MgV₃N (Pm-3m)
functional: HISS+SOC
calculated electronic band gap: 0.00 eV

MgGd₃O (Pm-3m)
functional: HSE06
remark: not the ground state
C44: 44.97 GPa
largest on-site spin moment: 7.122 Bohr magnetons
Poisson's ratio (Voigt–Reuss–Hill average): 0.255
longitudinal sound velocity vl (polycrystalline): 4.015 km s⁻¹
S-wave velocity of the polycrystalline material: 2.303 km s⁻¹
elastic Debye temperature θD: 265.6 K